DFT results

1. Li2NaSe8S in Imm2, orthorhombic: HSE (remark: doubtful: the cell and its end members may not have kept one structure) energy of mixing ΔE_mix (reference states: NaLi2Se9 and NaLi2S9, both in space group Imm2) 16.85 meV atom⁻¹